DFT results

Compound	Symmetry	Case	Functional	Remark	Formation enthalpy [eV atom⁻¹]	lab value
TiRh2	Cmmm	-	DFT (PBEsol)	-	-0.7	-
Ga$_2$SiTe	I-42d	-	AM05	doubtful: it includes the strain energy of another functional's geometry	-0.1	-
Zr3TaSe7Te	Cm	-	r2SCAN+D3(BJ)	-	-1.3	-
LaAgGa$_2$	Cmcm	-	HSE06 hybrid DFT	-	-0.6	-
Co$_2$AgSn$_4$	R-3m	-	r2SCAN+rVV10	doubtful: it includes the strain energy of another functional's geometry	0.0	-
BaAgSbSe$_3$	P2$_1$/m	-	DFT (PBEsol)	-	-0.8	-
antimony(III) telluride	P-3m1	two-dimensional (2D) nanosheet, 1 layer	PET-OMAD-S+D3(BJ) (machine-learned potential)	-	0.0	-
Zr$_4$N$_5$	I4/m	-	DFT (PBEsol)	-	-1.7	-
Hf$_4$CN$_3$	P4/mmm	-	SevenNet-0 (machine-learned potential)	-	-1.6	-
Hf2NiSi2	P4/mbm	-	mBEEF	doubtful: it includes the strain energy of another functional's geometry	-0.7	-
Ti$_5$In$_4$Ga	P4/mmm	-	vdW-DF3-opt2	doubtful: it includes the strain energy of another functional's geometry	-0.2	-
Co$_2$Ni$_3$	C2/m	-	MACE-MPA-0 (machine-learned potential)	-	0.0	-
SrCaF$_2$	R-3m	-	SevenNet-l3i5 (machine-learned potential)	-	-2.9	-
BaSr2Zn	P4mm	-	DFT (PBEsol)	-	-0.1	-
NbWSSe$_3$	Pmn2$_1$	-	r2SCAN meta-GGA	doubtful: it includes the strain energy of another functional's geometry	-0.9	-
Sc$_4$Pd$_4$SnPb	P4/m	-	r2SCAN meta-GGA	-	-0.9	-
Hf$_2$Nb$_2$Ta$_3$TiC$_8$	P1	-	DFT-LDA	doubtful: it includes the strain energy of another functional's geometry	-0.8	-
Nb$_4$Ag$_3$	P6/mmm	-	DFT-LDA	doubtful: it includes the strain energy of another functional's geometry	0.3	-
RbSmSe2	R-3m	-	BEEF-vdW	doubtful: it includes the strain energy of another functional's geometry	-1.6	-
Ba$_3$Au$_2$In$_7$	R-3m	-	r2SCAN meta-GGA	-	-0.6	-
GaAl$_3$AsP$_2$Bi	Cm	-	vdW-DF2	-	-0.5	-
KOsOBr$_4$	C2/m	-	r2SCAN+rVV10	-	-1.1	-
TiCr$_3$Te$_8$	R-3m	-	PET-OMat-S (machine-learned potential)	doubtful: it includes the strain energy of another functional's geometry	-0.3	-
Al$_2$Ge$_2$O$_7$	C2/c	-	MACE-MPA-0 (machine-learned potential)	-	-2.4	-
Mg$_2$Si$_2$P$_3$As	C2	-	DFT (PBEsol)	-	-0.4	-
La$_3$Au$_2$Ag$_3$	P-62m	-	PET-MAD-S 1.6 (machine-learned potential)	-	-0.5	-
W$_3$MoN$_4$	Pmn2$_1$	-	r2SCAN meta-GGA	-	-0.2	-
Hf$_5$NbB$_4$	P4/m	-	r2SCAN meta-GGA	-	-0.5	-
SrPd$_2$Al	Pmmn	-	DFT (PBEsol)	-	-0.7	-
PtNiGa	C2/m	-	HSE06 hybrid DFT	doubtful: it includes the strain energy of another functional's geometry	-0.6	-
indium(I) sulfide	P31m	-	SevenNet-0 (machine-learned potential)	-	-0.3	-
γ-magnesium orthosilicate	-	-	HSE06 hybrid DFT	-	-2.9	formation enthalpy = -512 kcal/mol (spinel, 298 K)